First-principles data

Compound, Space group, System, Functional, Remark, Electron band mass [m_e]
HfSi5N8, I-4, -, GFN1-xTB (tight binding), -, 4.35
Pb2TeO5, C2/c, -, DFT-PBE, -, 0.48
titanium orthosilicate, Cmmm, "ε_biax = +1.5% in the (010) plane, all other strains zero", DFT-PBE, -, 0.80
scheelite-type NaO4I, -, -1.5% biaxial strain parallel to (001), DFT (LDA), -, 0.50
AlScGaInS6, R3, -, DFT-PBEsol, -, 0.39
Sn4S5Se3, Pm, -, DFT-PBE, doubtful, 0.33
Ba2ZnTeO6, Fm-3m, -1% biaxial strain in the (001) plane, BLYP, -, 0.20
Zn2MgCdSe4, P-42m, +1.6% biaxial strain parallel to (110), DFT-PBE, -, 0.11
SnTiMg2O6, R3, -2.4% biaxial strain parallel to (10-10), LDA+U, -, 0.68
AlGaIn2S6, P-6m2, -, GLLB-SC, -, 0.18
AlBiSc2O6, R3, lattice fixed to that of Sc2InAlO6, RPBE, -, 0.84
CuLiO, Cmme, -, DFT-PBE, -, 0.53
sodium bismuth titanate, C2/m, -, DFT-PBE, -, 1.65
ZnMgBr4, Cmmm, -, PBE+D3, -, 0.24
Cu7AuO4, P2/m, -, DFT-PBE, doubtful: the gap is so narrow that the bands may be inverted, 1.33
AlYN2, P4/mmm, -, DFT-PBE, -, 0.10
WMo3S4Se4, Pm, -, DFT-PBE, -, 0.67
AlGa2N3, Cmc21, -0.8% biaxial strain parallel to (001), DFT (LDA), -, 0.24
Ge3Si3N8, P-6, -, DFT-PBE, -, 0.36
PZT 50/50, Imm2, -, DFT-PBE, doubtful: the cell's symmetry or starting geometry may have kept it from a lower structure, 0.85
Pb4SSeTe2, Pmm2, -1.6% biaxial strain parallel to (010), DFT-PBE, doubtful, 0.15
SnTiPbSrO6, P4mm, lattice fixed to that of BaSrTiSnO6, DFT-PBE, doubtful, 0.75
Pb2ZrHfO6, Pmm2, -, DFT-PBE, -, 0.33
Ti2ZrBa3O9, Amm2, "ε_biax = +2% in the (001) plane, all other strains zero", r²SCAN+D3(BJ)-ATM, -, 1.30